| crystal | symmetry | functional | 450 nm reflectance [%] | 550 nm reflectance [%] | 633 nm reflectance [%] | 650 nm reflectance [%] |
|---|---|---|---|---|---|---|
| LaTa4Ge2 | Cmmm | r²SCAN | 47 | 49 | 51 | 52 |
| monoclinic BaSrSb4 | Pm, #6 | r2SCAN+rVV10 | 49 | 44 | 43 | 43 |
| monoclinic Sc8MgC5 | C2/m, #12 | r²SCAN | 37 | 39 | 40 | 42 |
| tetragonal LaPdGaGe2 | I-4m2, #119 | r²SCAN | 56 | 57 | 55 | 55 |
| monoclinic Ba3IrZn | P21/m, #11 | r2SCAN+rVV10 | 46 | 44 | 42 | 42 |
| tetragonal Ba2Pt4Ge3Bi | P-4m2, #115 | r²SCAN | 43 | 60 | 57 | 56 |
| tetragonal Fe6CoRh | P4/mmm, #123 | r²SCAN | 52 | 59 | 59 | 59 |
| orthorhombic Li4P3 | Pnma, #62 | r²SCAN | 25 | 20 | 29 | 30 |
| Ca3Ni7B2 | R-3m | r²SCAN | 47 | 54 | 58 | 59 |
| Hf3Ni7As4 | C2/m | r²SCAN | 46 | 48 | 51 | 52 |
| Zr2Ni2Rh4B | I4/mmm | r²SCAN | 56 | 55 | 55 | 55 |
| monoclinic Sc6TeSe3S2 | C2/m, #12 | r²SCAN | 12 | 40 | 58 | 60 |